Simulation summary

At the WC level, Al₂PSb [R3m] shows a calculated E_gap of 0.3 eV.
According to HSE06, ZrV₂Al₂ [P4/mbm] (on the lattice of ZrTi2Al2) has a calculated E_gap of 0.0 eV.
According to HSE06, SrIn2I4 [C2/m] (at 4 GPa) has a calculated E_gap of 2.1 eV.
At the OFR2 level, La2Pd2PBiO2 [P4mm] (at 5 GPa) shows a calculated E_gap of 0.0 eV.
According to HSE06, MgHg4Te5 [I-4m2] has a calculated E_gap of 0.5 eV.
At the HSE06 level, TeS2 [C2] shows a calculated E_gap of 1.9 eV.
At the CAM-B3LYP level, NaGaGe [P63/mmc] shows a calculated E_gap of 2.9 eV.
According to HSE06, Rb₂TlInO₄ [P2/m] (+2% biaxial strain in the (010) plane, other dimensions held) has a calculated E_gap of 2.3 eV.
According to HISS, Fe₉Ge [C2/m] has a calculated E_gap of 0.0 eV.
According to HSE06, BaCu₂HfS₄ [I222] (+1.2% uniaxial strain along [100]) has a calculated E_gap of 2.3 eV.
At the PBEsol level, Ta₅Cu [P2/m] shows a calculated E_gap of 0.0 eV.
According to HSEsol, Ti₂ZnPb [P4/mmm] (on the lattice of Ti2ZnGa) has a calculated E_gap of 0.0 eV.
At the r2SCAN+SOC level, Mg₂La₂Cu₂Si₃Ge [C2] (on the lattice of Mg2La2Ag2Si3Ge) shows a calculated E_gap of 0.0 eV.
At the DSH level, CsInS₂ [I4̄m2] shows a calculated E_gap of 3.5 eV.
According to HSE06, Mn2Fe4Al3Sn3 [Imm2] has a calculated E_gap of 0.0 eV.
According to LDA, Al₃PSb₂ [P3m1] has a calculated E_gap of 0.4 eV.